First-principles data

DD-RSH-CAM gives Mo(Sr) in cubic TiSrO3 a nearest-neighbor Mo-O distance (charge state 0) of 1.98 Å and a distance of the Mo atom from the lattice site, charge 0 of 1.00 Å.
HSE predicts that Mo(Zr) in antiferroelectric ZrPbO3 has a nearest-neighbor Mo-O distance (charge state +2) of 1.80 Å, a distance of the Mo atom from the lattice site, charge +2 of 0.08 Å, a nearest-neighbor Mo-O distance (charge state +1) of 1.80 Å, a distance of the Mo atom from the lattice site, charge +1 of 0.05 Å, a nearest-neighbor Mo-O distance (charge state 0) of 1.95 Å and a distance of the Mo atom from the lattice site, charge 0 of 0.07 Å.